Simulation summary

[rev-vdW-DF2] orthorhombic Ag3Pd3InSb [Imm2], under biaxial strain of -1.2% in the (010) plane: density of states N(E) averaged over approximately EF ± 0.2 eV = 0.380 states/eV per atom
[HSE06 hybrid DFT] monoclinic Ca2Pt2GaSn3 [Cm], at p = 1.5 GPa: density of states N(E) averaged over approximately EF ± 0.2 eV = 0.274 states/eV per atom
[r2SCAN meta-GGA] hexagonal YPo [P63/mmc]: density of states N(E) averaged over approximately EF ± 0.2 eV = 0.648 states/eV per atom
[DFT-LDA] MoCo3Si5 [I-4m2]: density of states N(E) averaged over approximately EF ± 0.2 eV = 0.307 states/eV per atom
[DFT-LDA] tetragonal NbCu8 [I4/mmm]: density of states N(E) averaged over approximately EF ± 0.2 eV = 0.695 states/eV per atom
[r2SCAN meta-GGA] CoNiCu4Al4 [Cm], -1% uniaxial strain along [001]: density of states N(E) averaged over approximately EF ± 0.2 eV = 0.519 states/eV per atom, strain energy = 0.620 meV atom⁻¹, axial stress under uniaxial loading (tensile positive) = -1.325 GPa
[WC] cubic Fe6Ga2N [Fm-3m]: density of states N(E) averaged over approximately EF ± 0.2 eV = 0.914 states/eV per atom, spin polarization near EF = -30.04 %, maximum site-projected spin moment = 1.678 μB
[DFT (PBEsol)] BaMgZn2 [R3m]: density of states N(E) averaged over approximately EF ± 0.2 eV = 0.747 states/eV per atom, ⟨vF⟩ = 3.893 10⁵ m/s
[HSE06 hybrid DFT] Ti4NiAg [P4/mmm], +2% biaxial strain in the (110) plane: density of states N(E) averaged over approximately EF ± 0.2 eV = 0.540 states/eV per atom, strain energy = 6.555 meV atom⁻¹, ⟨σ∥⟩ (tension positive) = 3.252 GPa
[r2SCAN+SOC] tetragonal IrPt4Ni3 [I4/mmm]: density of states N(E) averaged over approximately EF ± 0.2 eV = 1.144 states/eV per atom, maximum site-projected spin moment = 0.869 μB, maximum absolute site-resolved orbital moment m_orb = 0.054 μB
[WC] cubic BaPd5 [F-43m]: density of states N(E) averaged over approximately EF ± 0.2 eV = 0.762 states/eV per atom
[r2SCAN meta-GGA] ZrTa3Ga2 [Fmm2]: density of states N(E) averaged over approximately EF ± 0.2 eV = 0.483 states/eV per atom
[r2SCAN+rVV10] Sn2Pb7Si [Cm]: density of states N(E) averaged over approximately EF ± 0.2 eV = 0.202 states/eV per atom
[DFT-LDA] tetragonal AgLiMnAsTe4 [I-4]: density of states N(E) averaged over approximately EF ± 0.2 eV = 0.245 states/eV per atom, spin polarization near EF = 42.66 %, maximum site-projected spin moment = 3.874 μB
[PBEsol+SOC] orthorhombic WCo5 [Cmmm]: density of states N(E) averaged over approximately EF ± 0.2 eV = 1.227 states/eV per atom, maximum site-projected spin moment = 1.233 μB, maximum absolute site-resolved orbital moment m_orb = 0.057 μB
[DFT (PBEsol)] NiAgCu5 [R3m]: density of states N(E) averaged over approximately EF ± 0.2 eV = 0.442 states/eV per atom
[DFT-LDA] orthorhombic Zr3VO [Cmcm], non-spin-polarized: density of states N(E) averaged over approximately EF ± 0.2 eV = 1.336 states/eV per atom
[MS-B86bl] orthorhombic Ta4Au [Fmmm], under biaxial strain of +1.6% in the (001) plane, other dimensions fixed: density of states N(E) averaged over approximately EF ± 0.2 eV = 0.962 states/eV per atom
[r2SCAN-L] tetragonal LaZnAl2Ga [I4mm]: density of states N(E) averaged over approximately EF ± 0.2 eV = 0.297 states/eV per atom
[r2SCAN+rVV10] monoclinic Pt2TaTe6 [C2/m]: density of states N(E) averaged over approximately EF ± 0.2 eV = 0.539 states/eV per atom
[DFT-LDA] rhombohedral CdAu4As2 [R-3m]: density of states N(E) averaged over approximately EF ± 0.2 eV = 0.314 states/eV per atom
[vdW-DF-cx] cubic HfAgZn2 [Fm-3m]: density of states N(E) averaged over approximately EF ± 0.2 eV = 0.455 states/eV per atom, ⟨vF⟩ = 5.300 10⁵ m/s, G_VRH = 38.91 GPa, isotropic Young's modulus in the Voigt–Reuss–Hill (VRH) scheme = 104.7 GPa, second-order elastic constant C11 = 135.6 GPa, second-order elastic constant C12 = 101.1 GPa
[PBEsol+U] tetragonal ErLa2O4Cl [P4/mmm] (remark: not the ground state; doubtful: the run may have ended in a false, metastable or unconverged electronic or spin state): density of states N(E) averaged over approximately EF ± 0.2 eV = 0.669 states/eV per atom, spin polarization near EF = -100 %
[MS-B86bl] ErPdAs [F-43m], on the lattice of ErPdSb: density of states N(E) averaged over approximately EF ± 0.2 eV = 2.621 states/eV per atom, ⟨vF⟩ = 0.445 10⁵ m/s, spin polarization near EF = -94.35 %, maximum site-projected spin moment = 2.745 μB
[r2SCAN+rVV10] YIr2Zn3 [P6/mmm]: density of states N(E) averaged over approximately EF ± 0.2 eV = 0.856 states/eV per atom
[GAM] MnNb4 [C2/m]: density of states N(E) averaged over approximately EF ± 0.2 eV = 0.930 states/eV per atom
[mBEEF] monoclinic ordered Zr0.8Ti0.2N [C2/m], lattice fixed to that of Zr4TiO5: density of states N(E) averaged over approximately EF ± 0.2 eV = 0.376 states/eV per atom
[HSE06 hybrid DFT] tetragonal RuCo3CuAl3 [P4mm]: density of states N(E) averaged over approximately EF ± 0.2 eV = 0.281 states/eV per atom, spin polarization near EF = -9.49 %, maximum site-projected spin moment = 2.174 μB
[HSE06 hybrid DFT] tetragonal YTaGa [P4/nmm]: density of states N(E) averaged over approximately EF ± 0.2 eV = 0.363 states/eV per atom
[HSEsol] MgSc2Co [P4/mmm]: density of states N(E) averaged over approximately EF ± 0.2 eV = 0.222 states/eV per atom, spin polarization near EF = 81.04 %, maximum site-projected spin moment = 1.671 μB
[r2SCAN meta-GGA] TiMnPdCd [Pmmm], -0.75% biaxial strain in the (010) plane (remark: doubtful): density of states N(E) averaged over approximately EF ± 0.2 eV = 0.689 states/eV per atom, ⟨vF⟩ = 3.589 10⁵ m/s, spin polarization near EF = -18.18 %, maximum site-projected spin moment = 3.218 μB
[GAM] monoclinic SnTiTe4 [P2/m]: density of states N(E) averaged over approximately EF ± 0.2 eV = 0.481 states/eV per atom